Calculated properties

## CoRuPt2Ni6Al6 (Imm2)
HSE results
calculated band gap: 0.0 eV

## monoclinic ordered PbS₀.₂Te₀.₈ (C2/m), (010) face, 9.0 Å film
HSE results
calculated band gap: 1.4 eV

## tetragonal SrRuPF (P4/nmm), (100) face, 8.0 Å film
HSE results
calculated band gap: 0.0 eV

## NbNiCuAl (F-43m), (110) surface, 4.2 Å film
HSE12 results
calculated band gap: 0.0 eV